r2SCAN+D3(BJ) predicts that Hf2TaSe3Te3 (Cm, No. 8) has a unit-cell edge length a of 14.74 angstrom, a length of lattice vector b of 3.762 angstrom, a c lattice constant of 9.302 angstrom, a calculated density of 7.894 g/cm3, an average distance from each atom to its closest neighbor of 2.694 angstrom and a ∠(a, c) of the conventional cell of 109.2 °.
r2SCAN meta-GGA predicts that Si5C3 (P3m1, No. 156) has a unit-cell edge length a of 3.196 angstrom, a c lattice constant of 11.07 angstrom, a calculated density of 2.993 g/cm3, an average distance from each atom to its closest neighbor of 1.904 angstrom and a separation of the closest pair of atoms of 1.888 angstrom.
r2SCAN meta-GGA gives Li3CuCl4 (R3m, No. 160) a unit-cell edge length a of 3.845 angstrom and a c lattice constant of 37.54 angstrom.
HSE06 hybrid DFT predicts that the S_Se defect in KGaSe2 (C2/c, No. 15) (1/16 substitution) has a unit-cell edge length a of 8.579 angstrom, a length of lattice vector b of 10.81 angstrom, a c lattice constant of 6.296 angstrom, an average bond length at the dopant site (2 nearest neighbors) of 2.300 angstrom and a relative change in volume per atom of -0.575 %.
r2SCAN meta-GGA gives CsFeF4 (P4/nmm, No. 129) (remark: not the ground state) a unit-cell edge length a of 7.808 angstrom and a c lattice constant of 6.489 angstrom. In experiments on it, a = 7.787, c = 6.54 Å (phase II, diffraction).
r2SCAN meta-GGA predicts that Ti4CuSi4 (C2/m, No. 12) has a unit-cell edge length a of 9.220 angstrom, a length of lattice vector b of 3.621 angstrom, a c lattice constant of 8.317 angstrom, a calculated density of 4.682 g/cm3, an average distance from each atom to its closest neighbor of 2.425 angstrom and a ∠(a, c) of the conventional cell of 110.2 °.
r2SCAN meta-GGA gives the In_Si defect (site 3 of 3) in NbSi7C8 (P-4m2, No. 115) (1/14 substitution) a unit-cell edge length a of 6.325 angstrom, a c lattice constant of 4.470 angstrom, an average bond length at the dopant site (4 nearest neighbors) of 2.147 angstrom and a relative change in volume per atom of 3.058 %.
r2SCAN meta-GGA predicts that the Si_P defect in K3CaHP2O8 (C2/m, No. 12) (1/8 substitution) has a unit-cell edge length a of 9.922 angstrom, a length of lattice vector b of 5.739 angstrom, a c lattice constant of 7.420 angstrom, an average bond length at the dopant site (4 nearest neighbors) of 1.624 angstrom and a relative change in volume per atom of 1.029 %.
r2SCAN meta-GGA gives the Zn_Al defect in In3Ga3Al2P8 (P222, No. 16) (1/4 substitution) a unit-cell edge length a of 5.591 angstrom, a length of lattice vector b of 5.617 angstrom, a c lattice constant of 11.32 angstrom, an average bond length at the dopant site (4 nearest neighbors) of 2.383 angstrom and a relative change in volume per atom of -0.218 %.
r2SCAN+rVV10 predicts that the Pt_Ni defect in NiC2N2S2 (C2/m, No. 12) (1/4 substitution) has a unit-cell edge length a of 10.41 angstrom, a length of lattice vector b of 3.721 angstrom, a c lattice constant of 6.026 angstrom, an average bond length at the dopant site (2 nearest neighbors) of 1.943 angstrom and a relative change in volume per atom of 4.216 %.
DFT (PBEsol) predicts that the Pd_Nb defect in AlB2-type NbB2 (P6/mmm, No. 191) (1/8 substitution) has a unit-cell edge length a of 3.094 angstrom, a c lattice constant of 3.336 angstrom, an average bond length at the dopant site (12 nearest neighbors) of 2.494 angstrom and a relative change in volume per atom of 1.230 %.
r2SCAN+rVV10 gives the Fe_Pt defect in 1T-PtSe2 (P-3m1, No. 164) (1/9 substitution) a unit-cell edge length a of 3.727 angstrom, a c lattice constant of 5.165 angstrom, an average bond length at the dopant site (6 nearest neighbors) of 2.429 angstrom and a relative change in volume per atom of -3.242 %.